At the rev-vdW-DF2 level, GeSiSe3 (C2/m) shows a net spin moment of 0.00 μB/atom.
According to r²SCAN, the (01-15) surface of Zr4CN3 (R-3m) has a specific surface energy of 1.95 J/m^2.